Task: estimate the HSE result for KTb<sub>2</sub>CuS<sub>4</sub> [Cmcm, No. 63] (remark: 4f levels left out).
Answer: theoretical band gap 1.84 eV

Task: estimate the G0W0 from r²SCAN result for pyrochlore Bi<sub>2</sub>Sn<sub>2</sub>O<sub>7</sub> [Fd-3m, No. 227].
Answer: theoretical G₀W₀ gap 4.09 eV
Experiment gives Bi2Sn2O7 (phase not stated) an optical gap of 2.75 eV (Tauc plot, hydrothermal powder, UV-vis diffuse reflectance).